reaction dmpd* → CH3C(CH)CHC(CH2)CH3* + H* on Ru(0001), dmpd: 2,4-dimethylpentadienyl by rev-vdW-DF2 (remark: not checked against measurements) → ΔE_rxn (species adsorbed separately) -0.44 eV
surface reaction SiH₂OH_ads → SiH₂_ads + OH_ads over Mo(110) by RPBE//rev-vdW-DF2 (remark: not checked against measurements) → ΔE_rxn (species adsorbed separately) -0.11 eV
methylated a-SiO₂ slab modeling SiOCH, bearing 2.8 Si-CH₃ groups and 1.4 OH groups per nm², reaction CF3COOH → C2HO2F3(CH3)* (in which the surface's Si-C bond parts, with what it took from the surface in brackets), supercell area of 1.45 nm² by r²SCAN+rVV10 (remark: not checked against measurements; one patch of a glass that a learned potential made; the slab may have a lower form) → reaction energy to the adsorbed products, relative to the separated reactants -1.72 eV
the reaction Ir(MeCp)* + H* → Ir* + MeCpH* on Ir(111), MeCpH: 1-methylcyclopentadiene by RPBE//rev-vdW-DF2 (remark: this method puts whole depositions too far uphill) → ΔE_rxn (species adsorbed separately) 1.72 eV
splitting of surface-bound Si₃H₈ into adsorbed SiH₃SiH₂SiH₂ and one hydrogen adatom on the silicon-terminated (111) face of C54-structure TiSi₂ precovered with 8.8 extra silicon atoms per square nanometer, A = 1.36 nm² by rev-vdW-DF2 (remark: not checked against measurements) → ΔE_rxn (species adsorbed separately) -0.61 eV
clean Si(001)-2×1 with rebonded SB steps, reaction SiCl2(g) → SiCl2* (addition to dangling bonds; the Si atom bridges the two sites) at the two atoms of the upper terrace's last dimer (bare Si and bare Si), 4.73 nm² cell by RPBE//r²SCAN+rVV10 (remark: not checked against measurements; the steps were kept buckled, though a level form with spins is lower in some methods) → reaction energy relative to the separated reactants -1.87 eV
N₂(ads) → 2 N(ads) on Rh(111) with 11.9 preadsorbed F atoms per nm², A = 1.01 nm² by optB88-vdW//rev-vdW-DF2 (remark: not checked against measurements) → ΔE_rxn (species adsorbed separately) 1.48 eV